First-principles data

crystal  space group  case  method  result
InCo$_{3}$BiS$_{2}$  R$\bar{3}$m, no. 166  (0001) in-plane biaxial strain of -3%  DFT (PBE)  density of states within about 0.2 eV of the Fermi level 0.388 states/eV per atom; spin polarisation near the Fermi level 50.67 %; largest spin moment on one atom 0.321 μB
In$_{2}$GaAuSb$_{4}$  R3m, no. 160  -  PET-OMat-S (machine-learned potential)  bulk modulus 41 GPa